Computed values

binary-encounter-Bethe (BEB) theory on G0W0 levels//ωB97X-D3(BJ) run on gaseous Si(OMe)3(OCH2CF3), name: trimethoxy(2,2,2-trifluoroethoxy)silane (remark: not checked against measurements) finished: total electron ionization cross section at 100 eV = 25.2 Å², total electron ionization cross section at 200 eV = 21.5 Å², total electron ionization cross section at 500 eV = 13.4 Å², total electron ionization cross section at 1000 eV = 8.29 Å²
CCSD(T)//ωB97X-D3(BJ) run on the gas-phase dissociation AlMe2(OPh) → AlMe(OPh) + CH3 (remark: not checked against measurements) finished: bond cleavage energy at 0 K = 3.56 eV
optB88-vdW//rev-vdW-DF2 run on Ru(Me-amd)2(CO)2 adsorbed on Al/Ru-terminated RuAl(110), Me-amd: N,N'-dimethylacetamidinate (remark: the same calculation in rev-vdW-DF2 missed its lab check; some starts fell apart, so it may be short-lived) finished: chemisorption or physisorption energy (negative if bound) = -4.15 eV, ΔE_form, energy zero set by solid Ru and CH4, NH3, H2O and H2 gases = 8.53 eV
ωB97M-V/C-PCM//B3LYP-D4 run on the aqueous cleavage of the Si-N bond of Si(NH2)2(OH)-N(SiH3)2 (a cluster model of silicon nitride) by H3PO4 with H3O⁺, 3 further explicit waters, etchant at 1 mol/L, its parts already together, associative path (remark: this method missed its lab check; probably overstates the barrier, as another protonated group would leave first; ωB97M-V's Si-N barriers are far below those from measured etch rates) finished: largest free energy barrier at 25 °C measured from the reactants or any preceding minimum = 42.8 kJ mol⁻¹, lg(k/s⁻¹) per bond from Eyring theory at 25 °C and c(preassociated etchant) = 1 mol/L = 5.3
DD-r2SCAN run on beta-Ga2O3 (C2/m), Ca on Ga's site next to F on O's site, in its lowest form at each charge (remark: the supercell may bias an open shell's anisotropy; not checked against measurements) finished: lowest eigenvalue of the elastic dipole tensor in charge state +1, with the Fermi level at the VBM (positive for lattice expansion) = 13.9 eV, middle eigenvalue of the elastic dipole tensor, charge state +1, EF at the valence band maximum (positive for lattice expansion) = 17.9 eV, maximum eigenvalue of the elastic dipole tensor Pij for q = +1 and EF = E_VBM (positive = expansive) = 19.0 eV
RPBE on rescaled rev-vdW-DF2 geometries run on H in place of one Mo atom 2.4 Å below the Si-terminated Mo3Si(110) surface, H sits at the side of the vacancy, whose formation is included (remark: the same calculation in rev-vdW-DF2 missed its lab check on pure metals) finished: substitutional energy of H in place of Mo (H from ½ H2 gas, Mo to bulk Mo) = 2.01 eV, seg. energy (ref. like site at depth 4.1 Å, negative favors this site) = -0.11 eV
r2SCAN run on α-quartz germanium(IV) oxide (P3_121, no. 152), vacancy–C defect pair (V_{O}–C_{O}), in the lowest form on its migration path (remark: a rival form or path lies close; not checked against measurements) finished: relaxation volume in charge state 0 = -1.5 Å^3
HSE06 on r2SCAN geometries run on a-InGaZnO (In:Ga:Zn = 1:4:1), Ga atom (bonded to 4 O; 3.54 Å from the defect) at an O vacancy with one H 2.6 Å away (charge -1; as H on metal; the missing O was bonded to 1 In and 2 Ga; the metals nearest to the vacant site are Ga at 1.4 Å, In at 1.9 Å, Ga at 2.1 Å, Zn at 3.1 Å and Ga at 3.4 Å) (remark: such values missed their lab check; a learned potential made the glass; metals trap two of the electrons, and in HSE06 such forms are almost never as stable as charge +1) finished: ⁷¹Ga quadrupole coupling constant (C_Q) = -19.5 MHz
LDA run on bilayer of WSiGeN4 (N-Ge-N-W-N-Si-N from the bottom) on WSi2N4 sliding from AbBcBbA BaAcAaB to AbBcBbA CbBaBbC stacking, sites lettered from the bottom, anions in capitals, strained to a common lattice (remark: not checked against measurements) finished: lattice parameter a = 2.908 Å, change in the electrostatic potential rise from the vacuum below to the vacuum above = -101.4 mV, reversible 2D polarisation P⊥ (half the absolute change in perpendicular dipole moment per unit area) = 0.449 pC/m, sliding barrier (out of AbBcBbA BaAcAaB stacking) = 40.03 meV per unit cell, sliding barrier per area (out of AbBcBbA BaAcAaB stacking) = 5.467 meV/Å², sliding barrier (out of AbBcBbA CbBaBbC stacking) = 0.34 meV per unit cell
r2SCAN+rVV10 run on amorphous MgAl2O4, one triplet O2 molecule, at one cell's bottleneck, centred 1.05 Å from the nearest atom of the undisturbed glass, closest contact O to Al 2.02 Å, at the transition state (remark: a learned potential made the glass; bonds of the glass change; the search can miss sites where the gas takes an electron or reacts; for the intact gas, which may also react with the glass; what the saddle joins is unconfirmed; the gas is partly an ion, which semilocal DFT favours; some of the gas's spin passes to the glass; another electronic state may be lower; a lower path may be missing; the top is approximate, as no saddle converged) finished: net AIM charge on the molecule = -0.79 e, fraction of the free-molecule spin retained on the molecule = 0.61, length of the intramolecular bond (r_intra) = 1.328 Å, greatest distance moved by any atom of the glass = 1.28 Å, glass strain energy = 2.89 eV
r2SCAN run on amorphous Ga-Zn oxide (Ga:Zn = 1:5), O atom (bonded to 2 Ga and 1 Zn; 3.10 Å from the defect) at interstitial H (charge +1; as a hydroxyl; nearest metals Ga at 2.5 Å, Zn at 2.6 Å, Zn at 2.9 Å, Zn at 2.9 Å and Zn at 3.0 Å) (remark: such values missed their lab check; a learned potential made the glass) finished: ¹⁷O QCC (C_Q) = 4.82 MHz, quadrupole asymmetry parameter η = 0.74
one-shot HSE06 on r2SCAN+rVV10 orbitals and geometries run on isolated AlN(10-10) slab of 6 cation planes built from the P6_3mc wurtzite phase, 3×2 cell, bare, doped with 1 La for Al per 92 Å² cell, dopants in the second cation layer (remark: the same calculation in r2SCAN+rVV10 missed its lab check) finished: E_seg(La) relative to mid-slab sites (negative if the segregated site is preferred) = -0.796 eV per La
rev-vdW-DF2 with HSE06 band edges run on MgZnO2 (Pmc21), Ce on Zn's site, an ordered alloy, with the pure elements as reservoirs (remark: an unsure finite-size correction; not checked against measurements) finished: formation energy ΔEf with the Fermi level at the center of the bandgap = -3.76 eV, stable charge state q at midgap EF = 2 e
r2SCAN+rVV10 run on bare AlAs (110) surface, reaction GaCl3(g) → GaCl2* + Cl* (dissociative adsorption; GaCl2 goes to the As atom and Cl to the Al atom) at two bonded surface atoms (bare Al and bare As), 1.36 nm² cell (remark: not checked against measurements) finished: reactant Ead (negative for exothermic adsorption) = -2.78 eV
ωB97X-D3(BJ) run on gaseous Nb(tBu)F4, name: (tert-butyl)tetrafluoroniobium finished: centre-to-ligand Nb–C distance = 2.130 Å, distance from the Nb centre to the nearest ligand F atom = 1.852 Å, longest centre–ligand distance r_max(Nb–F) = 1.877 Å, smallest C–Nb–F bond angle = 89 deg, largest C–Nb–F bond angle = 115 deg, smallest angle subtended at niobium by two bonded fluorine atoms = 89 deg
LAK on r2SCAN geometries run on a-InGaZnO (In:Ga:Zn = 2:1:3), H atom (neighbours Zn at 1.62 Å (which has 3 O), In at 1.89 Å (5 O); nearest O at 2.24 and 2.34 Å) at interstitial H (charge -1; as H on metal; nearest metals Zn at 1.6 Å, In at 1.9 Å, Zn at 2.4 Å, Zn at 2.5 Å and Ga at 2.9 Å) (remark: such values missed their lab check, which had only other elements; a learned potential made the glass; usually not the lowest form at this charge) finished: ²H quadrupolar coupling constant (C_Q) = 0.051 MHz, quadrupole asymmetry parameter η = 0.70
HSE06 run on rhombohedral Sb2Te3 (R-3m), Br on Te's site, on the 3a site with 6 Sb neighbours at a mean 3.17 Å, with the pure elements as reservoirs (remark: an unsure finite-size correction; not checked against measurements) finished: formation energy ΔEf with the Fermi level at the center of the bandgap = -0.37 eV, stable charge state q at midgap EF = 1 e, E_form at the VBM (q = +1) = -0.61 eV
transition-state theory on HSE06-D3(BJ)//r2SCAN+rVV10 run on β-Si3N4(0001) with 6.0 F and 6.0 NH per nm², ligand transfer F* + SiCl2(CH3)2 → Cl* + SiFCl(CH3)2, which hands Cl to a top Si atom (originally bonded to 3 N and 1 F), 1.50 nm² cell (remark: r2SCAN+rVV10 missed its lab check on barriers) finished: log10 of the rate per empty site in s⁻¹ for gas-phase reactant at 1 Torr crossing the barrier at 150 °C = -21.5, log10 of the rate per empty site in s⁻¹ for gas-phase reactant at 1 Torr crossing the barrier at 250 °C = -17.4, log10 of the rate per empty site in s⁻¹ for gas-phase reactant at 1 Torr crossing the barrier at 350 °C = -14.6, lg(k/s⁻¹) at 150 °C, reactant already adsorbed = -15.0, lg(k/s⁻¹) at 250 °C, reactant already adsorbed = -10.0, lg(k/s⁻¹) at 350 °C, reactant already adsorbed = -6.6
LAK on r2SCAN geometries run on In-Zn-O in the amorphous phase (In:Zn at. ratio 1:2), O atom (bonded to 3 In; 2.44 Å from the defect) at interstitial H (charge -1; as a hydroxyl; nearest metals Zn at 2.3 Å, Zn at 2.4 Å, In at 2.8 Å, Zn at 3.0 Å and In at 3.0 Å) (remark: such values missed their lab check; a learned potential made the glass; it may ionize in a larger cell; metals trap two of the electrons, and in HSE06 such forms are almost never as stable as charge +1) finished: ¹⁷O QCC (C_Q) = 5.44 MHz
HSE06 run on HfZrO4 (hafnium zirconate) (Pc, no. 7), O–W defect pair (O_{i}–W_{Hf}), polar orthorhombic phase, Hf and Zr in alternate (001) planes, charge +1, spin 1/2, about C1 symmetry, nucleus: O with 1 W at 2.04 Å, 2 Zr at 2.15 to 2.34 Å and 1 Hf at 2.49 Å, 2.57 Å from the atom with the most spin (remark: this charge is never the stable one) finished: principal component of A(¹⁷O) with the smallest absolute value = 0.05 MHz, intermediate-magnitude principal value of the ¹⁷O hyperfine tensor = -0.43 MHz, oxygen-17 hyperfine interaction tensor eigenvalue farthest from zero = -9.27 MHz, core contribution to the ¹⁷O Fermi contact term = 1.98 MHz
HSE06 on r2SCAN geometries run on amorphous Ga-Zn oxide (Ga:Zn = 5:1), O atom (bonded to 2 Ga; to 3 Ga without the defect; 1.83 Å from the defect) at interstitial H (charge +1; as a hydroxyl; nearest metals Ga at 2.4 Å, Ga at 2.5 Å, Ga at 2.7 Å, Ga at 3.1 Å and Ga at 3.4 Å) (remark: such values missed their lab check; a learned potential made the glass; includes a lasting rearrangement of the glass; the sign means little, as η is near 1) finished: ¹⁷O QCC (C_Q) = -5.36 MHz
r2SCAN on r2SCAN+rVV10 geometries run on bare zinc-blende ZnS(110), C atom (bonded to H and 2 C; one of 3 alike) of intact adsorbed pyridine, coverage 0.82 per nm² finished: Bader effective charge of carbon in the ground state = 0.03 e, highest minus lowest initial-state C 1s core-level shift (CLS) among like atoms = 0.31 eV
transition-state theory on rev-vdW-DF2 on r2SCAN+rVV10 geometries run on GeS2 in non-crystalline form, one triplet O2 molecule (remark: not checked against measurements; a learned potential made the glass; the search can miss sites where the gas takes an electron or reacts; uncertain by an order of magnitude or more; a real film may be far more permeable; in some cells one of the path's saddles is unconfirmed, so the barrier may be too low, or the top is approximate, as no saddle converged) finished: log₁₀[P/(mol m⁻¹ s⁻¹ Pa⁻¹)] for the dilute gas at 25 °C, 5-cell median = -21.5, log₁₀[P/(mol m⁻¹ s⁻¹ Pa⁻¹)] for the dilute gas at 200 °C, 5-cell median = -19.0, log₁₀[P/(mol m⁻¹ s⁻¹ Pa⁻¹)] for the dilute gas at 400 °C, 5-cell median = -17.6
r2SCAN-D4//ωB97X-D3(BJ) run on gaseous Se(NH2)(NEt2), name: amido(diethylamido)selenium (remark: not checked against measurements; the ion is at best metastable) finished: AIE = 6.97 eV, adiabatic electron affinity (EA_a) = 0.20 eV, anion VDE = 1.48 eV